1. film of hexagonal RhTe(10-10) on hexagonal WN(10-10): r2SCAN+rVV10 work of separation 0.45 J m⁻², closest atomic contact across the interface 3.14 angstrom, contact potential difference (CPD) -0.32 eV